tetragonal Mg2CdZnSe4 in #121
functional: r2SCAN+rVV10
average on-site IFC (Mg): 101 N/m
average on-site IFC (Cd): 90 N/m
average on-site IFC (Zn): 97 N/m
average on-site IFC (Se): 122 N/m

monoclinic Ca2ScNbO6 in #14, conduction-band electrons
functional: HSE06 + SOC
peak relaxation-time-normalized power factor at 300 K: 23 ×10¹⁰ W/(m K² s)
peak relaxation-time-normalized power factor at 600 K: 53 ×10¹⁰ W/(m K² s)
peak relaxation-time-normalized power factor at 900 K: 76 ×10¹⁰ W/(m K² s)

YOF in P21/c
functional: r2SCAN
static dielectric constant ε_0: 9.9

rhombohedral KYO2 in #166
functional: r2SCAN
effective LO phonon energy ħω_LO: 64 meV